DFT results

According to DFT (PBE), the (101) face of KFe2As2 [I4/mmm, no. 139] (7.2 Å thick film) has a work function Φ of 3.91 eV.
According to DFT (PBE), aluminum antimonide [Cmc21, no. 36] (with -1% equibiaxial strain applied parallel to (10-10)) has a lattice parameter a of 4.350 angstrom, a b-axis length of 7.659 angstrom and a unit cell dimension c of 7.161 angstrom.
At the PBE+D3(BJ) level, a two-dimensional (2D) nanosheet of tetragonal tin monoxide (3-layer-thick film) shows an E_vac − E_CBM of 3.83 eV. Measurements on SnO (P4/nmm) find an electron affinity of 3.8 eV (printed film about 4 nm thick, UPS).
According to PW91, the (100) face of PdNiGe2 [Pmn21, no. 31] (7.1 Å thick film) has a work function Φ of 4.39 eV.